DFT results

Fe6CoIr [Cmmm] was studied in r2SCAN, where its modulus of the Co atomic spin moment with SO coupling equals 1.98 μB, its modulus of the Ir atomic spin moment with SO coupling equals 0.76 μB and its net spin magnetic moment including spin–orbit interaction equals 19.42 μB per formula unit. CuPSe4 [C2/c, monoclinic] was studied in r²SCAN+rVV10, where its ⟨q_Bader⟩(Cu) equals 0.53 e, its ⟨q_Bader⟩(P) equals 0.54 e and its ⟨q_Bader⟩(Se) equals -0.27 e. Sb3Te2S8 [C2/m, monoclinic] was studied in r²SCAN+rVV10, where its D(E_F) with spin-orbit interaction equals 0.18 per eV per atom. Within r2SCAN, CaZnSi [Pnma, orthorhombic] is found to have a density of states at the Fermi energy of 0.13 per eV per atom. Within HSE06, AgCuPd2F8 [P-1] is found to have a theoretical single-spin-channel band gap of 2.04 eV. Within r²SCAN+rVV10, InSbSe [Cm, monoclinic] is found to have a stiffness coefficient c44 of 26.0 GPa, a stiffness coefficient c55 of 18.3 GPa, a stiffness coefficient c66 of 21.7 GPa, a stiffness coefficient c15 of 5.1 GPa, a stiffness coefficient c25 of 9.1 GPa and a stiffness coefficient c35 of -0.5 GPa. Within r2SCAN, Ca3PtGe3 [C2/m, monoclinic] is found to have a D(E_F) with spin-orbit interaction of 0.26 per eV per atom. Within r2SCAN, V4C3S [P6_3/mmc, hexagonal] is found to have a vanadium 3d density of states at the Fermi energy per eV per vanadium atom of 0.65, a carbon 2p density of states at the Fermi energy per eV per carbon atom of 0.053 and a sulfur 3p density of states at the Fermi energy per eV per sulfur atom of 0.13. Within r2SCAN, Ca5Ni3 [I4/mcm, tetragonal] is found to have a stiffness coefficient c11 of 62.5 GPa, a stiffness coefficient c12 of 23.9 GPa, a stiffness coefficient c13 of 28.8 GPa, a stiffness coefficient c33 of 54.3 GPa, a stiffness coefficient c44 of 15.9 GPa and a stiffness coefficient c66 of 21.1 GPa. Mg5TeSe4 [P3m1] was studied in r²SCAN+rVV10, where its ⟨V_Bader⟩(Mg) equals 6.9 Å3, its ⟨V_Bader⟩(Te) equals 53.9 Å3 and its ⟨V_Bader⟩(Se) equals 46.4 Å3. Mg2VWO6 [P1] was studied in r²SCAN+U, where its magnetization M equals 0.30 μB/atom. C38H30CuN4O4 [P-1, triclinic] was studied in r²SCAN+rVV10, where its ⟨V_Bader⟩(N) equals 13.6 Å3, its ⟨V_Bader⟩(H) equals 6.0 Å3, its ⟨V_Bader⟩(Cu) equals 11.3 Å3, its ⟨V_Bader⟩(C) equals 10.1 Å3 and its ⟨V_Bader⟩(O) equals 14.7 Å3.